Simulation summary

high-temperature hexagonal barium aluminate / r2SCAN0 / computed minimum vertical gap between the valence and conduction bands 6.81 eV / mass density 4.12 g/cm³ / energy relative to the most stable decomposition products -22 meV/atom [measured: BaAl2O4 (P63): band gap = 5.8 eV (approximate), density = 3.99 g/cm³]
NaBa3VO6 (space group R-3c) / r2SCAN / shear modulus 46 GPa / Young's modulus of elasticity 118 GPa
BaZnAsF(102) slab (space group P4/nmm) / RPBE / DFT (RPBE) adsorption energy for H* 0.95 eV
HgCd$_{2}$S$_{3}$ (space group Cc) / r2SCAN+rVV10 / heat of formation -0.59 eV atom⁻¹
Cd$_{2}$Ti$_{3}$O$_{8}$ (space group C2/m) / r2SCAN / computed bandgap energy 2.95 eV
Co2Ga3 (space group P-3m1), (01-12) surface / r2SCAN / γ$_{surf}$ 1.56 J/m^2
Hg$_{2}$SiS$_{4}$(001) slab (space group I$\bar{4}$2m) / r2SCAN+rVV10 (remark: may be polar) / γ$_{surf}$ 1.18 J/m^2
RbAlO2 (space group Fd-3m) / r2SCAN / incompressibility 101 GPa
CuGeAsTe (space group Pca2$_{1}$) / r2SCAN+rVV10 / shear modulus 31 GPa / Young's modulus of elasticity 81 GPa
ScIrAs (space group P$\bar{6}$2m) / r2SCAN / mass density 10.53 g/cm³ / energy relative to the most stable decomposition products 25 meV/atom / cohesive energy per atom 5.74 eV atom⁻¹ / DOS at the Fermi level 0.53 per eV per atom
Fe11Os5 (space group P4/mmm) / r2SCAN / heat of formation 0.08 eV atom⁻¹
Zn$_{2}$Sn$_{2}$As$_{3}$P(210) slab (space group C2) / r2SCAN / γ$_{surf}$ 0.74 J/m^2